First-principles data

Calculations on the (110) surface of Ti2HfCN2 (I4/mmm) (8.9 Å film) with DFT (LDA) (remark: doubtful: it includes the strain energy of another functional's geometry) yield an E$_{surf}$ of 1.58 J/m2. With DFT-PBE, we obtain for rhombohedral yttrium orthoaluminate(11$\bar{2}$0) surface (#167) (10.6 Å slab) an E$_{surf}$ of 1.22 J/m2. With DFT-PBEsol, we obtain for trigonal In$_2$GaAs$_3$(11$\bar{2}$0) surface (#156) (6.3 Å slab) an E$_{surf}$ of 0.60 J/m2. Calculations on monoclinic IrCu$_5$Al$_4$(010) surface (#12) (8.0 Å slab) with DFT-PBEsol yield an E$_{surf}$ of 1.57 J/m2. With PET-MAD-S 1.6 (machine-learned potential), we obtain for α-molybdenum monoboride(110) surface (4.4 Å slab) an E$_{surf}$ of 2.79 J/m2. Calculations on trigonal Au$_3$AgIn(11$\bar{2}$0) surface (#156) (6.9 Å slab) with PET-MAD-S 1.6 (machine-learned potential) yield an E$_{surf}$ of 0.78 J/m2. With SevenNet-l3i5 (machine-learned potential), we obtain for hexagonal hafnium nitride(10$\bar{1}$0) surface (#194) (8.1 Å slab) an E$_{surf}$ of 1.92 J/m2. Calculations on bcc gold(110) surface (4.6 Å slab) with PW91 (remark: doubtful: it includes the strain energy of another functional's geometry) yield an E$_{surf}$ of 0.68 J/m2. When Au (Fm-3m) is measured, the mean surface energy is 1.4 J/m² (solid-vapor).